Calculated properties

At the DFT-r2SCAN level, MoMn3Zn4 [P4/mmm] shows a magnetic moment of 1.32 μ_B/atom. According to DFT-PBEsol, CoPt [Pmma] has a magnetic moment of 1.14 μ_B/atom. Experiment gives CoPt (CuAu type, P4/mmm) a saturation moment per atom of 1 μB (0 K, ordered state). At the DFT-PBEsol level, Pb2RuNbO6 [P4/mbm] shows a magnetic moment of 0.09 μ_B/atom. According to rVV10, rhombohedral iron(III) bromide (FeBr3) [R-3, No. 148] has a magnetic moment of 0.00 μ_B/atom. According to DFT-r2SCAN, tetragonal Fe7CoNi6 [P4/mmm, No. 123] has a magnetic moment of 1.80 μ_B/atom. According to PBE+U, monoclinic Bi2FeAlO6 [C2/m, No. 12] (external pressure of 8 GPa) (remark: doubtful: the result may owe much to the strain of another method's geometry) has a magnetic moment of 0.50 μ_B/atom. According to rev-vdW-DF2, trigonal WVSe3Te [P3m1, No. 156] has a magnetic moment of 0.14 μ_B/atom. At the DFT (LDA) level, orthorhombic CrNbS4 [Cmmm, No. 65] shows a magnetic moment of 0.33 μ_B/atom.